Calculated properties

[HSE06] Y₃AuO in Pnma: computed bandgap energy = 0.00 eV
[HSE06] KCuZrTe₃ in Cmcm: computed smallest direct gap = 0.22 eV
[Meep, on PBEsol] SnTaS₂ in P6₃/mmc, gap: HSE06, wavelength: 248, period: 100, width: 30, height: 150: wire-grid polarizer extinction ratio at 248 nm = 39.1 dB, TM transmittance of the wire-grid polarizer at 248 nm = 42 %
[r2SCAN] Y4PtGa3 in Imm2: ξ_0 (clean limit, r2SCAN) = 2677 nm, r2SCAN London penetration depth λ_L in the clean limit = 85 nm, r2SCAN product λ⟨ω²⟩ of EPC constant and mean square phonon frequency = 74 meV², Allen-Dynes logarithmic average frequency ω_ln calculated with the r2SCAN functional = 11.9 meV
[r2SCAN] Na₃Pt₄Ge₄ in I-43m: ρ_ph(300 K) along the best-conducting direction (r2SCAN) = 27.36 uOhm cm
[r2SCAN] Cu₂GaAlSe₄ in I-4: κ_L along the highest-κ direction at 300 K (r2SCAN, BTE) = 6.83 W/mK
[r²SCAN+rVV10] Na₃BiO(OH)₄·2H₂O in P-1: shear modulus G = 16 GPa, E = 41 GPa
[HSE06] Y₉U₅O₂₈ in P-1: computed bandgap energy = 2.42 eV